Within B3LYP-D4/C-PCM with no outer waters, [VO(SO4)(H2O)4](aq) (distorted octahedral, doublet, ligand bound by 1 sulfuryl O; ligand, in any protonation state: sulfate) is found to have a highest harmonic wavenumber of 3803 cm-1.